Computed values

Q: What does r²SCAN on r²SCAN+rVV10 geometries give for one Ne atom in vitreous Si$_{2}$N$_{2}$O (deepest energy well in a single cell, centered 2.56 Å from the closest atom of the undisturbed matrix, with a closest contact of 2.62 Å between Ne and O) (remark: not checked against measurements; a learned potential made the glass)?
A: The binding energy of the dissolved species in the host (free gas as zero, negative if bound) is 0.09 eV.

Task: estimate the PBEsol ΔSCF on r²SCAN+rVV10 geometries result for a C atom (in C2H6N; bonded to 3 H and N; one of 2 alike) of the adsorbed product of the step SiMe3(NMe2) → SiMe3* + NMe2* on bare Pt(111) slab (θ = 0.94 nm⁻²) (remark: not checked against measurements; the program warned about the relaxation's electronic state; the product may have lower forms).
Answer: C 1s core-level shift vs. C bound to 3 H and N in gas-phase DMATMS after adding the work function of the adsorbate-free surface -0.56 eV

Task: estimate the r²SCAN+rVV10 result for a free-standing (110) slab of polar orthorhombic (Pca21) HfO$_{2}$ with 8 cation layers (polar c axis, +1.5% in-plane biaxial strain, unpassivated) (remark: not checked against measurements; the k-mesh can miss a band edge).
Answer: E$_{ea}$ relative to the bulk conduction-band edge (mean of both sides) 1.31 eV

Q: What does optB88-vdW//r²SCAN+rVV10 give for the reaction FC6H4NH2 → C6H5FN* + H* (by C-H scission) on Mo(110) (clean surface) (surface cell area 1.12 nm²) (remark: not checked against measurements)?
A: The energy change of reaction from isolated reactants to adsorbed products is -2.81 eV.

Q: What does r²SCAN-D4//ωB97X-D3(BJ) give for the gas-phase dissociative ionization e⁻ + SnH(OMe) → SnH⁺ + OCH3 + 2 e⁻ (remark: not checked against measurements)?
A: The E$_{th}$ (thermochemical, 0 K) is 10.60 eV.

Q: What does rev-vdW-DF2//r²SCAN+rVV10 give for the removal of one surface atom as SiCl4(g) on β-Si3N4(0001) with 6.0 NH2 and 6.0 NH per nm², after replacing 6.0 NH2 per nm² by Cl (1.50 nm² cell) (remark: not checked against measurements; an upper bound)?
A: The minimum removal energy over the sites sampled, any ligands coming from the surface is 7.71 eV.

Q: What does r²SCAN give for an O atom (bonded to 3 In and 1 Ga at 1.98 to 2.54 Å) in amorphous In-Ga-O with In:Ga = 3:1 (quenched, defect-free, sample ID 1) (remark: such values missed their lab check; a learned potential made the glass)?
A: The C_Q(¹⁷O) is 2.31 MHz and the asymmetry parameter η of the electric field gradient tensor is 0.65.

Q: What does r²SCAN+rVV10 give for the reaction Si-C + H2 → Si-H + H-C of one molecule with one Si-C bond in organosilicate glass (SiCOH) with CH2 as a quarter of its bridges (modelled as Si32C16O48H32) (at one 1.86 Å bond picked as typical, with the attacked Si bonded to 2 O and 2 C, and the leaving C to 2 H and 2 Si at angles of 107°, 110° and 115° to the bond) (remark: this method missed its lab check on reaction energies; the glass is a bond-switching model)?
A: The net reaction energy E$_{rxn}$ (reference: molecule in vacuum and empty glass matrix, negative values favorable) is 0.87 eV.

Q: What does r²SCAN+rVV10 give for the reaction Si-CH3 + HF → Si-F + CH4 of one molecule with one Si-CH3 bond in organosilicate glass (SiCOH) with one methyl group to three Si (modelled as Si30C10O55H30) (at one 1.84 Å bond picked for a low transition state, with the attacked Si bonded to 3 O and 1 C, and the leaving C to 3 H and 1 Si at angles of 110°, 111° and 112° to the bond) (remark: this method missed its lab check on reaction energies; the glass is a bond-switching model)?
A: The ΔG of reaction with the byproduct outgassed at 25 °C, 1 bar per gas is -1.64 eV, the ΔG of reaction with the byproduct outgassed at 400 °C, 1 bar per gas is -1.63 eV and the ΔG of reaction with the byproduct outgassed at 900 °C, 1 bar per gas is -1.57 eV.

Task: estimate the GGA-PBEsol result for Zn at the symmetric tilt GB in hcp Ru with boundary plane (11-23) and tilt axis [1-100] (areal solute density 1.21 atoms/nm²) (remark: the same calculation in r2SCAN missed its lab check).
Answer: minimum segregation energy over all sites, relative to the most stable bulk Ru site (negative if bound) -0.92 eV

Q: What does PBEsol (partly with r²SCAN force constants) + T-matrix and Boltzmann transport give for Te on Ge's site in diamond-cubic Ge [Fd-3m] (charge +2, no free-carrier scattering, 1e20 defects/cm³) (remark: the same calculation in r2SCAN missed its lab check on dopants that give free carriers; from a small supercell, whose images affect the defect strongly; the host's gap nearly or wholly closes in this functional)?
A: The phonon thermal conductivity at 300 K with the defect's mass mismatch but unchanged force constants is 43.1 W/(m K) and the κ$_{lat}$ at 300 K with the defect modeled as a pure force-constant perturbation is 42.0 W/(m K).

Task: estimate the optB88-vdW//rev-vdW-DF2 result for C2H4 adsorbed on Si-terminated IrSi(011) (axes b < a < c) (remark: the same calculation in rev-vdW-DF2 missed its lab check).
Answer: adsorption energy, with more negative values meaning stronger binding -1.08 eV and E$_{f}$ (vs. CH$_{4}$(g), H$_{2}$(g)) 1.24 eV